Formula; Case; Method; Remark; Result
(CH₃)₃CNH₂* dissociation to CH₃C(CH₂)(CH₃)NH₂* + H* on F/Ru(0001) with 11.8 F atoms/nm²; slab cell with a surface area of 1.02 nm²; RPBE//rev-vdW-DF2; "the barrier may be too high, as the path starts above the reactants' lowest state; any barrier to entering the layer is left out"; apparent activation barrier, referenced to the gas-phase reactant 1.58 eV
reaction Mo((CH3)3CN)2Cl2* → Mo((CH3)3CN)Cl2* + (CH3)3CN* on Mo(110) precovered with 3.4 C2H5 per nm²; slab cell with a surface area of 1.75 nm²; optB88-vdW//rev-vdW-DF2; the same calculation in rev-vdW-DF2 missed its lab check on clean surfaces' barriers; "apparent activation barrier, referenced to the gas-phase reactant -3.47 eV; coverage-induced shift of the transition-state energy from its clean-surface value, both relative to the gas phase 1.62 eV"
RhCl(PF₃)₂* → RhCl(PF₃)* + PF₃* on CO/Rh(211) (CO precoverage = 7.3 nm⁻²); slab cell with a surface area of 1.78 nm²; RPBE//rev-vdW-DF2; -; apparent activation barrier, referenced to the gas-phase reactant -0.02 eV
reaction IrCp(CO)2* → Ir(CO)2* + (Cp)* on Ir(111) precovered with 3.7 NH per nm²; slab cell with a surface area of 1.61 nm²; r2SCAN+rVV10//rev-vdW-DF2; "the same calculation in rev-vdW-DF2 missed its lab check on clean surfaces' barriers; the layer has a lower arrangement that the search missed; the search may have missed a lower arrangement of the layer"; "apparent activation barrier, referenced to the gas-phase reactant -2.94 eV; coverage-induced shift of the transition-state energy from its clean-surface value, both relative to the gas phase 0.74 eV"